DFT results

| Formula | Space group | Functional | Lowest Γ-point phonon frequency excluding acoustic modes (imaginary reported as negative) [cm⁻¹] | one-third of the trace of the high-frequency dielectric tensor | Orientationally averaged refractive index in the long-wavelength limit | Birefringence n∥ − n⊥ relative to the optic axis |
|---|---|---|---|---|---|---|
| tetragonal Li5PS | P4/mmm, No. 123 | PBEsol | 166.0 | 5.844 | 2.417 | -0.014 |